Simulation summary

Task: estimate the DFT (PBEsol) result for NaScP2S6 (Fdd2).
Answer: bulk modulus 15 GPa

Task: estimate the DFT (PBEsol) result for ordered CsSrP0.5As0.5 (P4mm).
Answer: bulk modulus 20 GPa

Task: estimate the DFT (r2SCAN) result for Ba4Mg4Pb3Ge (I4mm).
Answer: bulk modulus 31 GPa

Task: estimate the DFT (PBEsol) result for Ti5Rh4Pt (P4/mmm).
Answer: bulk modulus 208 GPa

Q: What does PET-OMAD-S (machine-learned potential) give for Nb12Ta3Mo (Amm2)?
A: The bulk modulus is 158 GPa.

Q: What does MACE-MPA-0 (machine-learned potential) give for ordered Hf0.5Ti0.5Nb2Ga3 (C2/m)?
A: The bulk modulus is 147 GPa.

Task: estimate the SevenNet-0 (machine-learned potential) result for AgCu5 (P4/mmm).
Answer: bulk modulus 128 GPa

Task: estimate the SevenNet-0 (machine-learned potential) result for Co3Ru3Ni2Cu6 (Amm2) (remark: doubtful: it relaxed to a cell whose proportions differ from the given one's by over 8%).
Answer: bulk modulus 160 GPa

Q: What does MACE-MPA-0 (machine-learned potential) give for AgCd2AlO4 (I-42m)?
A: The bulk modulus is 95 GPa.

Q: What does PET-OMat-S (machine-learned potential) give for Sr2SnSbP (Cm)?
A: The bulk modulus is 33 GPa.

Task: estimate the DFT (PBEsol) result for Mg2Ir3Sb (P-3m1).
Answer: bulk modulus 182 GPa

Task: estimate the DFT (PBEsol) result for Lu2MoO6 (I-42m).
Answer: bulk modulus 141 GPa

Task: estimate the DFT (PBEsol) result for SrLaAgIn (F-43m).
Answer: bulk modulus 44 GPa

Q: What does DFT (PBEsol) give for In3Al3As2Sb4 (Cm)?
A: The bulk modulus is 51 GPa.

Q: What does PET-OMat-S (machine-learned potential) give for Pt4CoNiCu8 (P2/m)?
A: The bulk modulus is 176 GPa.

Q: What does PET-OMat-S (machine-learned potential) give for Zr2CSi (Pmn21) (remark: doubtful: it relaxed to a cell whose proportions differ from the given one's by over 8%)?
A: The bulk modulus is 107 GPa.

Task: estimate the DFT (PBEsol) result for Ag2CdSiS2Se2 (Fmm2).
Answer: bulk modulus 63 GPa

Task: estimate the DFT (r2SCAN) result for inverse perovskite Ba3PbO.
Answer: bulk modulus 39 GPa

Task: estimate the MACE-MPA-0 (machine-learned potential) result for Ca3MgS3O (Amm2).
Answer: bulk modulus 52 GPa

Q: What does PET-MAD-S 1.6 (machine-learned potential) give for Cs2SiH6 (P-3m1) (remark: doubtful: it relaxed to a cell whose proportions differ from the given one's by over 8%)?
A: The bulk modulus is 17 GPa.

Q: What does MACE-MPA-0 (machine-learned potential) give for Y3AgCu2 (P4/mmm)?
A: The bulk modulus is 68 GPa.

Task: estimate the SevenNet-l3i5 (machine-learned potential) result for TaIrNi4 (F-43m).
Answer: bulk modulus 273 GPa

Task: estimate the DFT (r2SCAN) result for Y3Sc2GaSe6 (Cm).
Answer: bulk modulus 67 GPa

Q: What does hybrid DFT (HSE06) give for Ba3Sr3Bi2SbCl3 (Cm)?
A: The bulk modulus is 16 GPa.

Task: estimate the PET-OMat-S (machine-learned potential) result for ordered Cs0.5K0.5ScTe2 (C2/m).
Answer: bulk modulus 29 GPa

Q: What does DFT (PBEsol) give for K2CdGeO4 (I-4)?
A: The bulk modulus is 50 GPa.

Q: What does DFT (PBEsol) give for Cs4PtO4 (C2/m)?
A: The bulk modulus is 27 GPa.

Task: estimate the SevenNet-0+D3(BJ) (machine-learned potential) result for Zn2CdHgTe4 (I-42m).
Answer: bulk modulus 46 GPa

Task: estimate the DFT (PBEsol) result for Mg2Pd2Ga3 (C2/m).
Answer: bulk modulus 93 GPa

Q: What does PET-OMat-S (machine-learned potential) give for ordered Hf1.5Zr0.5Ni2Au (Amm2)?
A: The bulk modulus is 160 GPa.

Q: What does MACE-MPA-0+D3(BJ) (machine-learned potential) give for ordered InAlTe2.5S0.5 (Cm)?
A: The bulk modulus is 29 GPa.

Q: What does DFT (r2SCAN) give for ZnCd3Hg2S6 (P1)?
A: The bulk modulus is 62 GPa.